Calculated properties

| crystal | space group | functional | optical reflectivity R at 450 nm [%] | optical reflectivity R at 550 nm [%] | optical reflectivity R at 633 nm [%] | optical reflectivity R at 650 nm [%] |
|---|---|---|---|---|---|---|
| Ba$_2$PtP$_2$ | C2/m, #12 | r2SCAN+rVV10 | 34 | 33 | 33 | 35 |
| Ag$_3$AuZn | C2/m, #12 | DFT-r2SCAN | 65 | 86 | 91 | 91 |
| SrCa$_2$Zn$_6$ | P6/mmm, #191 | DFT-r2SCAN | 67 | 66 | 74 | 78 |
| ScAg3Al2 | P63/mmc | DFT-r2SCAN | 54 | 51 | 54 | 55 |
| InNbS$_2$ | P6$_3$/mmc, #194 | DFT-r2SCAN | 47 | 42 | 36 | 36 |
| Ag3PdF8 | R-3m | DFT-r2SCAN | 14 | 19 | 17 | 20 |
| La$_2$Rh$_6$GeB | Pmmn, #59 | DFT-r2SCAN | 51 | 52 | 55 | 56 |
| NbCo$_2$Zn | Fm-3m, #225 | DFT-r2SCAN | 58 | 55 | 56 | 55 |